{"formula": "InBiSbTe", "sg": "No. 2", "xc": "r2SCAN-L", "remark": "doubtful: it includes the strain energy of another functional's geometry", "enthalpy of mixing ΔH_mix from the P1̄ end members InSb₂Te and InBi₂Te [meV atom⁻¹]": -11.23}